Simulation summary

Within r2SCAN with spin–orbit coupling, electron carriers in BaAg2GeSe2S2 (space group C2) (remark: The undoped crystal's own electrons and holes change the coefficient by 10 μV/K or more up to 10¹⁸ per cm³ at 900 K, and the second set's often at heavier doping and lower temperature too. Those values hang on the gap, and on giving electrons and holes the same relaxation time. r2SCAN usually makes a gap too narrow. HSE06 gives these bands a gap of 1.29 eV) is found to have an absolute Seebeck coefficient S(T = 300 K) at doping level N = 1e+18 cm⁻³ of -427 uV/K, an absolute Seebeck coefficient S(T = 300 K) at doping level N = 1e+19 cm⁻³ of -235 uV/K, an absolute Seebeck coefficient S(T = 300 K) at doping level N = 1e+20 cm⁻³ of -82 uV/K and an absolute Seebeck coefficient S(T = 300 K) at doping level N = 1e+21 cm⁻³ of -34 uV/K.
Within HSE06 with spin–orbit coupling, electron carriers in K2ZrGe2O7 (space group C2/c) is found to have an absolute Seebeck coefficient S(T = 900 K) at doping level N = 1e+18 cm⁻³ of -550 uV/K, an absolute Seebeck coefficient S(T = 900 K) at doping level N = 1e+19 cm⁻³ of -354 uV/K, an absolute Seebeck coefficient S(T = 900 K) at doping level N = 1e+20 cm⁻³ of -173 uV/K and an absolute Seebeck coefficient S(T = 900 K) at doping level N = 1e+21 cm⁻³ of -71 uV/K.